* rhombohedral Ag₃CuCl₂Br₂ [#166], 4 GPa: LDA (remark: doubtful: it relaxed to a cell whose proportions differ from the given one's by over 8%) V/N 18.3 Å³/atom